monoclinic NiAu5Ga4 in No. 12 was studied in r²SCAN, where its ε′(633 nm) equals -12 and its Im(ε) at 633 nm equals 19.